Calculations on Ti(N(CH3)2)2Cl adsorbed on Al-terminated Al3Ti(110) precovered with 8.6 C per nm² (A = 1.4 nm²) with rev-vdW-DF2 (remark: this method missed its lab check on clean surfaces; the surface itself rearranges; the layer rearranges into a higher form than its reference, and a lower one may exist; an adsorbed state may be short-lived; the layer has a lower arrangement that the search missed; may include a further rebuilding of the surface) yield a formation energy (against Ti(s), CH4(g), NH3(g), HCl(g) and H2(g)) of -2.13 eV and a change in adsorption energy from the clean surface (positive if weaker) of -1.57 eV.

With RPBE on rescaled r²SCAN geometries, we obtain for a free-standing 0.58 nm diameter [100] nanowire of HfSi2 (Cmcm) (6 atoms per repeat, as Hf2Si4) a density of states at the Fermi level of 0.729 states/(eV atom).